DFT results

La3Mg3PdGe2 in P-62m / r²SCAN / net magnetization 0.00 μ_B/atom
bromine(V) fluoride in P21/c / r²SCAN+rVV10 / net magnetization 0.00 μ_B/atom